| Compound | Space group | Method | Remark | E_f [eV atom⁻¹] |
|---|---|---|---|---|
| FeRhCu₂ | P4/mmm | PET-OMat-S (machine-learned potential) | - | 0.04 |
| Cs₂MgSnS₄ | I4̄2m | r2SCAN-L | - | -1.19 |
| Co₅PdNi₂ | R3m | DFT-r2SCAN | - | 0.04 |
| Pb3Cd2S5 | R-3m | DFT-PBEsol | - | -0.53 |
| Hf₂Co₃Si | P6₃/mmc | DFT-r2SCAN | - | -0.54 |
| NbSi₃C₄ | R3m | DFT-PBEsol | - | -0.04 |
| BaLiSeF | P4/nmm | DFT-PBEsol | - | -2.50 |
| Hf₃Zr₃CoSb₂ | P6̄2m | rSCAN | - | -0.62 |
| GaAl₆P₄As₃ | R3m | vdW-DF-C09 | doubtful: it includes the strain energy of another functional's geometry | -0.51 |
| LiMgFeO₃ | Imm2 | DFT (LDA) | doubtful: it includes the strain energy of another functional's geometry | -2.29 |
| V₆GaPt | Pm3̄ | DFT-r2SCAN | - | -0.38 |
| Hf₃Cu | P4/mmm | AM05 | - | -0.08 |
| ScBiS | P4/nmm | DFT-r2SCAN | - | -1.05 |
| CaRhPtSi₂ | I4̄m2 | SevenNet-l3i5 (machine-learned potential) | - | -0.93 |
| Ba₃GeO | Pm3̄m | DFT-r2SCAN | - | -1.48 |
| CaScMg₄Cu₄ | P1̄ | DFT-PBEsol | - | -0.05 |